1. In at the Σ13 (31-40)[0001] symmetric tilt grain boundary in hcp Ru, areal solute density 1/0.83 nm⁻²: DFT-PBEsol (remark: the same calculation in r2SCAN missed its lab check) E_seg,min (from a bulk Ru substitutional site, negative if bound) -1.41 eV